Computed values

amorphous Hf65Ti19La16 oxide was studied in r²SCAN (remark: a learned potential made the glass), where its low-frequency dielectric constant equals 20.3.